DFT results

compound & system & theory & minimum Hirshfeld spin population on a single methoxide ligand & max Hirshfeld ρ_spin(OMe) over individual ligands \\
\hline
gaseous Ti(vinyl)(OMe)3⁻ & doublet, anion of: trimethoxo(vinyl)titanium & ωB97X-D3(BJ) & 0.01 & 0.04 \\
gaseous Zr(SiH3)(OMe)3⁻ & doublet, anion of: trimethoxo(silyl)zirconium & ωB97X-D3(BJ) & 0.03 & 0.05 \\
gaseous WO2(OMe)2⁻ & doublet, anion of: dimethoxodioxotungsten & ωB97X-D3(BJ) & 0.07 & 0.08 \\